With PBEsol, we obtain for Y2Rh3Cu (R-3m) a bulk modulus B of 155 GPa.
With r2SCAN+rVV10, we obtain for NbIn4S2 (P-3m1) a bulk modulus B of 49 GPa.
With r2SCAN, we obtain for La2ZrTiO4N2 (P21) a ΔE_f of -3.03 eV per atom.
Calculations on dysprosium orthovanadate (I41/a) with r2SCAN, of the electrons alone, at long wavelengths yield a Δn of 0.098 and a refractive index of 2.153.
Calculations on Eu3Ta2O8 (I41/a) with r2SCAN yield a total magnetic moment per atom of 1.62 Bohr magnetons per atom.
Calculations on Sc2ZnB6 (P6/mmm) with r2SCAN yield a modulus of rigidity of 159 GPa and an E-modulus of 373 GPa.
With r2SCAN+rVV10, we obtain for Rb6PdGe4Cl24 (Cm) a mass per unit volume of 2.93 g/cm3, a ΔE vs. competing phases of 26 meV per atom and a cohesive energy E_c of 3.15 eV per atom.
With r2SCAN+rVV10, we obtain for BiSiTe3 (R-3) a mean atomic volume of 33.6 A^3/atom.
Calculations on MoReAl2Si2 (P4mm) (spin-orbit: if heavy) with the bands' velocities (r2SCAN, with PBEsol's spin-orbit correction) yield a plasma energy ħω_p (r2SCAN) of 2.34 eV.
With r2SCAN, we obtain for Hf2V2WO12 (Pbcn) a mean atomic volume of 17.4 A^3/atom.
Calculations on a (11-22)-oriented ScBeZn surface (P-6m2) with r2SCAN yield a surface energy per unit area of 1.50 J/m2.
With r2SCAN, we obtain for Zr3Ta2CuSn3 (P63/mcm) a mass per unit volume of 9.87 g/cm3, a ΔE vs. competing phases of 26 meV per atom, a cohesive energy E_c of 5.55 eV per atom and a total density of states (TDOS) at E_F of 0.61 per eV per atom.